Simulation summary

1. inverse perovskite lithium barium fluoride: a calculation of Eu²⁺'s light (r2SCAN+U ΔSCF and a learned potential's force constants) width of Eu²⁺'s emission band at 300 K 180 meV
2. orthorhombic barium metasilicate: a calculation of Eu²⁺'s light (r2SCAN+U ΔSCF and a learned potential's force constants) width of Eu²⁺'s emission band at 300 K 472 meV